Crystal; Space group; System; Method; Result
C4H12Br4FeAs; F-43m; under 3 GPa; LDA; "largest single-site spin moment (m_max) 3.509 μ_B; harmonic mean of the directional hole effective masses 0.847 m_e"
RaMnSeO6; P312; under 6 GPa; HSE06; largest single-site spin moment (m_max) 2.895 μ_B
RaCrS2; P4/nmm; AFM, alternating (100) planes; LDA; largest single-site spin moment (m_max) 3.321 μ_B
Li2InNiF8; Cmmm; at 9 GPa; HSE12; largest single-site spin moment (m_max) 0.900 μ_B